Simulation summary

monoclinic Rb2GeOSe2 (C2/m, #12) by r2SCAN+rVV10 -> E_f -1.3 eV atom⁻¹
rhombohedral SrSnS3 (strontium tin sulfide) (R-3, #148) by r2SCAN+rVV10 -> E_f -1.2 eV atom⁻¹
Ce3Y2ThS6 (C2/m) by r²SCAN -> E_f -2.3 eV atom⁻¹
orthorhombic La3PtAg2 intermetallic (Cmmm, #65) by r²SCAN -> E_f -0.6 eV atom⁻¹
hexagonal cesium magnesium triiodide (P63/mmc, #194) by r2SCAN+rVV10 -> E_f -1.5 eV atom⁻¹
C18H4F10N2O (P1) by r2SCAN+rVV10 -> E_f -0.5 eV atom⁻¹
weberite-type Nd3NbO7 (Pnma, #62) by r²SCAN -> E_f -3.5 eV atom⁻¹
orthorhombic Dy11Ni4In9 intermetallic (Cmmm, #65) by r²SCAN -> E_f -0.6 eV atom⁻¹
monoclinic Li3CeY2Te6 (lithium cerium yttrium telluride) (C2/m, #12) by r2SCAN+rVV10 -> E_f -1.5 eV atom⁻¹
orthorhombic PdCu5Al6 intermetallic (Cmmm, #65) by r²SCAN -> E_f -0.3 eV atom⁻¹
orthorhombic Pr3BiO7 (praseodymium bismuth oxide) (Cmcm, #63) by r²SCAN -> E_f -2.8 eV atom⁻¹
hexagonal Hf2Mn3Si (hafnium manganese silicide) (P63/mmc, #194) by r²SCAN -> E_f -0.4 eV atom⁻¹
Ba5Sn4 (C2/m) by r²SCAN -> E_f -0.8 eV atom⁻¹
tetragonal SrCoCmO4 (I4mm, #107) by r2SCAN+U -> E_f -2.6 eV atom⁻¹
triclinic PbOsF6 (lead osmium fluoride) (P-1, #2) by r²SCAN -> E_f -2.1 eV atom⁻¹
tetragonal Cu2InF8 (copper indium fluoride) (I422, #97) by r²SCAN -> E_f -2.0 eV atom⁻¹
hexagonal Y2MnRu3 intermetallic (P63/mmc, #194) by r²SCAN -> E_f -0.3 eV atom⁻¹
monoclinic Hg2TeBr3 (P21/c, #14) by r2SCAN+rVV10 -> E_f -0.5 eV atom⁻¹
orthorhombic Rb2NbI2Cl4 (Fmmm, #69) by r2SCAN+rVV10 -> E_f -1.7 eV atom⁻¹
Yb4Rh7Sb6 (Im-3m) by r²SCAN -> E_f -0.9 eV atom⁻¹
tetragonal Sr2Cu4GaSi3 (strontium copper gallium silicide) (P-4m2, #115) by r²SCAN -> E_f -0.3 eV atom⁻¹
hexagonal Y6IrSn2 intermetallic (P-62m, #189) by r²SCAN -> E_f -0.7 eV atom⁻¹
hexagonal Zr5CuSb3 (zirconium copper antimonide) (P63/mcm, #193) by r²SCAN -> E_f -0.8 eV atom⁻¹
MgGaSi (Pnma) by r²SCAN -> E_f 0.0 eV atom⁻¹
orthorhombic Y3CoSi2 (yttrium cobalt silicide) (Pnma, #62) by r²SCAN -> E_f -0.7 eV atom⁻¹
tetragonal Sr2IrPd3Sb4 (strontium iridium palladium antimonide) (P-4m2, #115) by r²SCAN -> E_f -0.7 eV atom⁻¹
MoPt6In (P4/mmm) by r²SCAN -> E_f -0.4 eV atom⁻¹
orthorhombic CaMgAl intermetallic (Amm2, #38) by r²SCAN -> E_f -0.2 eV atom⁻¹
Mg3Fe2Si3O12 garnet by r2SCAN+U -> E_f -2.7 eV atom⁻¹
trigonal K3NaNp2O9 (potassium sodium neptunium oxide) (P-3m1, #164) by r²SCAN -> E_f -2.5 eV atom⁻¹
orthorhombic Ca2Rh2Cd intermetallic (Immm, #71) by r²SCAN -> E_f -0.4 eV atom⁻¹
monoclinic K4B10O15(OH)4 (C2/c, #15) by r²SCAN -> E_f -2.3 eV atom⁻¹